Simulation summary

[PET-OMAD-S (machine-learned potential)] LaRhBN (P4/nmm, no. 129): formation energy = -1.06 eV/atom
[HSE06] Ba₄PbP (P4/mmm, no. 123): C33 = 54.76 GPa, C44 = 7.21 GPa, frequency of the highest optical mode at Γ in the computed cell = 171.4 cm-1, νH = 0.295, isotropic aggregate VP = 2.836 km/s, S-wave velocity of the polycrystalline material = 1.529 km/s
[r2SCAN] Y₆Ru₄ZnCd (P4/mmm, no. 123), 2 + 2 superlattice (remark: doubtful: differences from other cells or methods may come from unequal k-meshes, smearings or other settings): N(E) within ~0.4 eV of EF = 0.601 states/eV per atom
[PBEsol+DMFT] Co₂TeSeS₂ (Pm, no. 6), 1 + 1 superlattice (remark: doubtful: the result may owe much to the strain of another method's geometry): largest paramagnetic-state d-shell local moment at long times = 0.322 Bohr magnetons, m*/m_band = 1.402
[PBEsol] V₆PdPt (Pm3̄, no. 200), 1 + 1 superlattice: S-wave velocity of the polycrystalline material = 3.239 km/s, Debye temperature ΘD from the average sound velocity = 454.0 K
[HSE06] SnGeS₄ (I4̄, no. 82), 1 + 1 superlattice: calculated band gap = 3.40 eV
[PBEsol+DMFT] MnCoSi (P6₃/mmc, no. 194): calculated band gap = 0.00 eV
[PET-OMAD-S (machine-learned potential)] BiInAsP (R3m, no. 160), 1 + 1 superlattice: formation energy = 0.06 eV/atom
[PBEsol] KEuO₂ (R3̄m, no. 166): N(E) within ~0.4 eV of EF = 1.071 states/eV per atom, spin polarization P close to the Fermi level = 100 %, maximum local spin moment = 6.049 Bohr magnetons
[PBEsol] Rh₂PtTi₄ (R3̄m, no. 166): C33 = 211.2 GPa, C44 = 38.02 GPa, frequency of the highest optical mode at Γ in the computed cell = 268.4 cm-1, νH = 0.383, isotropic aggregate VP = 5.013 km/s, S-wave velocity of the polycrystalline material = 2.183 km/s
[PET-OMat-S (machine-learned potential)] Tl₂K₂SeS (P2₁/c, no. 14), 2 + 2 superlattice: G_VRH = 7.01 GPa, polycrystalline Young's modulus (Hill) = 17.80 GPa, νH = 0.270, isotropic aggregate VP = 2.130 km/s, S-wave velocity of the polycrystalline material = 1.196 km/s, Debye temperature ΘD from the average sound velocity = 122.6 K
[MACE-MPA-0 (machine-learned potential)] Sc₄Os₃Ru₃Co₂ (R3̄m, no. 166), 1 + 1 superlattice: average volume per atom = 16.0 Å^3/atom
[RPA@r²SCAN] NiPtO₄ (P3̄m1, no. 164), 1 + 1 superlattice: formation energy = -0.52 eV/atom
[r2SCAN] NbW2Al (P4/mmm): N(E) within ~0.4 eV of EF = 0.678 states/eV per atom
[r2SCAN] gallium(III) phosphate (I4̄, no. 82): energy at which optical absorption first reaches 10 per micrometre = 6.910 eV, power reflection coefficient at 589 nm = 4.656 %, real refractive index (589 nm) = 1.550, absorption index k at 589 nm = 0.000, real refractive index (193 nm) = 1.807, absorption index k at 193 nm = 0.020 [observed: GaPO4 (quartz type, P3121): refractive index 1.603 (at 589 nm)]
[HSE06] Yb2PdPtSb2 (P-4m2), 1 + 1 superlattice: calculated band gap = 0.00 eV